## monoclinic B2Co2Er [C2/c]
DFT (PBE) results
remark: 4f moments left out
net magnetic moment: 0.0 μB per atom

## tetragonal As2GaLiSr [I-4m2]
r2SCAN meta-GGA results
net magnetic moment: 0.0 μB per atom

## ScNiAl2 [Cmcm]
DFT (PBE) results
net magnetic moment: 0.0 μB per atom

## rhombohedral calcium hexafluoroplatinate [R-3]
r²SCAN+U results
net magnetic moment: 0.0 μB per atom

## monoclinic C4Cl8N2 [C2/m]
r²SCAN+D4 results
net magnetic moment: 0.0 μB per atom

## trigonal AsAuLa [P-3m1]
DFT (PBE) results
net magnetic moment: 0.0 μB per atom

## monoclinic I3Pr3Ru [P21/m]
r2SCAN meta-GGA results
remark: 4f moments left out
net magnetic moment: 0.0 μB per atom

## orthorhombic Mn2O4Sr [Ama2]
PBE+U results
net magnetic moment: 0.0 μB per atom